Computed values

Compound, Space group, Method, Magnetic moment [μB per atom]
NiMn2Cl6, Pnnm, r2SCAN+U+rVV10, 0.00
rhombohedral PoSeTe, R3m, r2SCAN+rVV10, 0.00
rhombohedral IrO₆U, R3̄, r2SCAN+U, 0.00
orthorhombic I₂MoSe₂W, Imm2, r2SCAN meta-GGA, 0.00